PBE0 gives LiSc2BiO6 [R3] (R3 order with 12% unlike pairs) (remark: doubtful: it includes the strain energy of another functional's geometry) an energy relative to the R3 ordering with 100% unlike pairs of 69.93 meV per atom. hybrid DFT (HSE06) predicts that As1 Mg2 O6 Y1 [R3, #146] (ordered, space group R3, 23% unlike pairs) has an energy relative to the R3 ordering with 100% unlike pairs of 6.304 meV per atom. vdW-DF-cx gives Ag1 I1 Mg2 O6 [R3, #146] (ordered, space group R3, 25% unlike pairs) (remark: doubtful: it includes the strain energy of another functional's geometry) an energy relative to the R3 ordering with 100% unlike pairs of 44.93 meV per atom. hybrid DFT (HSE06) gives Bi1 La1 Mg2 O6 [R3, #146] (ordered, space group R3, 50% unlike pairs) an energy relative to the R3 ordering with 100% unlike pairs of 69.52 meV per atom.